Simulation summary

formula & symmetry & theory & result \\
\hline
C14H14CoN2O4 & P-1 & r2SCAN+rVV10 & electrons per atom (filled shells, C 2p) 2.6; band centre from the valence band top (filled shells, C 2p) -6.06 eV; electrons per atom (filled shells, O 2p) 4.7; band centre from the valence band top (filled shells, O 2p) -4.43 eV \\
cubic TiRhPtCu & F-43m, cubic & r2SCAN & electrons per atom (filled shells, Cu 3d) 9.7; band centre from the Fermi level (filled shells, Cu 3d) -2.68 eV \\
orthorhombic Er$_3$Ga$_5$ & Pnma, orthorhombic & r2SCAN & electrons per atom (filled shells, Er 5d) 2.2; band centre from the Fermi level (filled shells, Er 5d) -2.11 eV; electrons per atom (filled shells, Ga 4s) 1.1; band centre from the Fermi level (filled shells, Ga 4s) -6.27 eV; electrons per atom (filled shells, Ga 4p) 2.1; band centre from the Fermi level (filled shells, Ga 4p) -2.76 eV \\
monoclinic SrPt$_2$Sb$_2$ & C2/m, monoclinic & r2SCAN & electrons per atom (filled shells, Pt 5d) 9.2; band centre from the Fermi level (filled shells, Pt 5d) -3.59 eV; electrons per atom (filled shells, Sb 5s) 1.7; band centre from the Fermi level (filled shells, Sb 5s) -10.08 eV; electrons per atom (filled shells, Sb 5p) 3.6; band centre from the Fermi level (filled shells, Sb 5p) -4.05 eV \\
Sn3MoF9 & Cc & r2SCAN+U & electrons per atom (filled shells, F 2p) 5.6; band centre from the valence band top (filled shells, F 2p) -4.46 eV \\
rhombohedral Sc$_8$As$_3$Te$_4$Se & R-3m, rhombohedral & r2SCAN & electrons per atom (filled shells, Sc 3d) 1.9; band centre from the Fermi level (filled shells, Sc 3d) -2.92 eV; electrons per atom (filled shells, As 4s) 1.6; band centre from the Fermi level (filled shells, As 4s) -11.67 eV; electrons per atom (filled shells, As 4p) 4.1; band centre from the Fermi level (filled shells, As 4p) -3.57 eV \\
orthorhombic Sr$_5$Al$_2$Sb$_6$ & Pbam, orthorhombic & r2SCAN+rVV10 & electrons per atom (filled shells, Al 3p) 2.0; electrons per atom (filled shells, Sb 5s) 1.7; band centre from the valence band top (filled shells, Sb 5s) -9.03 eV; electrons per atom (filled shells, Sb 5p) 4.3; band centre from the valence band top (filled shells, Sb 5p) -2.03 eV \\
monoclinic LiAl(NH$_2$)$_4$ (lithium tetraamidoaluminate) & P2$_1$/c, monoclinic & r2SCAN+rVV10 & electrons per atom (filled shells, Al 3p) 0.9; band centre from the valence band top (filled shells, Al 3p) -3.04 eV; electrons per atom (filled shells, N 2p) 4.5; band centre from the valence band top (filled shells, N 2p) -3.02 eV; electrons per atom (filled shells, H 1s) 0.4; band centre from the valence band top (filled shells, H 1s) -5.47 eV \\
monoclinic Cs$_2$U$_2$PuTe$_6$ & C2/m, monoclinic & r2SCAN+rVV10 & electrons per atom (filled shells, Cs 5p) 6.0; band centre from the valence band top (filled shells, Cs 5p) -9.26 eV; electrons per atom (filled shells, U 6d) 2.2; electrons per atom (filled shells, U 5f) 3.0; band centre from the valence band top (filled shells, U 5f) -0.56 eV; electrons per atom (filled shells, Pu 6d) 2.1 \\
monoclinic TiMoS$_3$ & P2$_1$/m, monoclinic & r2SCAN & electrons per atom (filled shells, Ti 3d) 2.8; band centre from the Fermi level (filled shells, Ti 3d) -3.17 eV; electrons per atom (filled shells, Mo 4d) 5.2; band centre from the Fermi level (filled shells, Mo 4d) -3.49 eV; electrons per atom (filled shells, S 3p) 4.5; band centre from the Fermi level (filled shells, S 3p) -4.44 eV \\
monoclinic KCa$_2$BiCl$_8$ & P2/m, monoclinic & r2SCAN+rVV10 & electrons per atom (filled shells, K 3p) 6.0; band centre from the valence band top (filled shells, K 3p) -10.82 eV; electrons per atom (filled shells, Bi 6s) 2.0; band centre from the valence band top (filled shells, Bi 6s) -8.73 eV; electrons per atom (filled shells, Bi 6p) 1.8; electrons per atom (filled shells, Cl 3p) 5.7 \\
Pd3Au2Zn2 & C2/m & r2SCAN & electrons per atom (filled shells, Pd 4d) 9.5; band centre from the Fermi level (filled shells, Pd 4d) -2.66 eV; electrons per atom (filled shells, Au 5d) 9.8; band centre from the Fermi level (filled shells, Au 5d) -4.67 eV; electrons per atom (filled shells, Zn 3d) 10; band centre from the Fermi level (filled shells, Zn 3d) -7.47 eV \\
monoclinic CoC$_4$O$_4$·6H$_2$O & P2$_1$/c, monoclinic & r2SCAN+U+rVV10 & electrons per atom (filled shells, Co 3d) 7.2; band centre from the valence band top (filled shells, Co 3d) -1.93 eV; electrons per atom (filled shells, H 1s) 0.4; band centre from the valence band top (filled shells, H 1s) -7.48 eV; electrons per atom (filled shells, C 2p) 2.3; band centre from the valence band top (filled shells, C 2p) -5.12 eV \\
tetragonal Co$_3$RuIr$_4$ & P4/mmm, tetragonal & r2SCAN & electrons per atom (filled shells, Co 3d) 7.6; band centre from the Fermi level (filled shells, Co 3d) -2.82 eV; electrons per atom (filled shells, Ru 4d) 7.1; band centre from the Fermi level (filled shells, Ru 4d) -3.44 eV; electrons per atom (filled shells, Ir 5d) 7.9; band centre from the Fermi level (filled shells, Ir 5d) -3.65 eV \\
monoclinic La$_2$GeS$_5$ & P2$_1$/c, monoclinic & r2SCAN+rVV10 & electrons per atom (filled shells, La 5d) 1.7; electrons per atom (filled shells, La 4f) 0.2; band centre from the valence band top (filled shells, La 4f) -1.28 eV; electrons per atom (filled shells, Ge 4s) 1.2; band centre from the valence band top (filled shells, Ge 4s) -9.70 eV; electrons per atom (filled shells, Ge 4p) 2.2 \\
tetragonal LaAu$_2$AlSn & P4/nmm, tetragonal & r2SCAN & electrons per atom (filled shells, La 5d) 2.2; band centre from the Fermi level (filled shells, La 5d) -2.27 eV; electrons per atom (filled shells, La 4f) 0.2; band centre from the Fermi level (filled shells, La 4f) -1.71 eV; electrons per atom (filled shells, Au 5d) 9.6; band centre from the Fermi level (filled shells, Au 5d) -5.28 eV \\